Simulation summary

According to r²SCAN, rhombohedral Al₃Ni₄Si (#146) has a magnetic moment of 0.0 μB per atom. At the r²SCAN level, rhombohedral NbLuPb₂O₆ (#146) shows a hole self-trapping energy of 0.47 eV and a depth of the self-trapped hole's level of 1.36 eV.